First-principles data

1. Cu1 Rh1 V6 (Pm-3, no. 200): r²SCAN volume 13.1 Å³ per atom
2. L21 Ru2VGe: r²SCAN plasma frequency 2.54 eV, rms Fermi velocity 2.20 ×10⁵ m/s, resistivity times mean free path 17.9 ×10⁻¹⁶ Ω m², spin polarisation of current 94 %
3. ordered Hf0.5Zr0.5Co (Fm-3m, no. 225): r²SCAN unscreened plasma energy of free electrons 4.62 eV, lowest plasmon 14.49 eV, sunlight absorbed by an opaque piece 50 %, daylight through a 10 nm film 27 %, mean interband ε2 from 800 to 2500 nm 17
4. Cd1 F8 Na2 Tl1 (Pmmm, no. 47): r²SCAN net spin moment (with spin-orbit coupling) 0.99 μB per formula unit
5. Ir1 Ti5 Zn2 (I4/mmm, no. 139): r²SCAN bulk modulus 144 GPa
6. Nb4 Ta1 Ti1 (C2/m, no. 12): r²SCAN elastic constant (C46) 1.8 GPa
7. Au1 Ba1 Mg3 (P2_1/m, no. 11): r²SCAN states at Fermi level with spin-orbit coupling 0.47 per eV per atom
8. Ag1 Bi1 Pd1 Pt1 (F-43m, no. 216): r²SCAN reflectance (450 nm) 51 %, reflectance (550 nm) 50 %, reflectance (633 nm) 43 %, reflectance (650 nm) 42 %